Calculated properties

- shorted thin-film capacitor of wurtzite-structured ZnO(0001) with Ti-terminated TiC(111) as top and bottom electrodes, thickness 8 cation planes, NaCl-type TiC strained to the film, monodomain: LDA on r2SCAN+rVV10 geometries (remark: not checked against measurements; the electrode is strained by up to 5.7%; an interface reacted; sensitive to the k-mesh; a band edge is near the Fermi level in r2SCAN+rVV10, so carriers may spill into the film) out-of-plane electric field in the film (negative if it opposes the polarization) 7.8 MV/cm
- a shorted capacitor of tetragonal (P4mm) PbZr0.5Ti0.5O3 (001) between TiC(001) electrodes, 16 cation planes thick, ending in (Zr,Ti)O2 below and PbO above, ordered alloy, rock-salt TiC strained to fit the film, abrupt single-domain model, polarized toward the top interface: r2SCAN+rVV10 (remark: not checked against measurements; the electrode is strained by up to 7.7%; carriers spilled into the film in r2SCAN+rVV10, so barriers and fields reflect a pinned band edge, not the interface) out-of-plane electric field in the film (negative if it opposes the polarization) -3.7 MV/cm